First-principles data

Crystal	Case	Functional	Distance from the Y atom to its nearest neighbour, O (charge 0) [Å]	Displacement of the Y atom from the lattice site (charge 0) [Å]	Distance from the Y atom to its nearest neighbour, O (charge -1) [Å]	Displacement of the Y atom from the lattice site (charge -1) [Å]
rutile O₂Sn	Sn-site Y (Y_Sn)	r²SCAN	2.13	0.15	2.18	0.00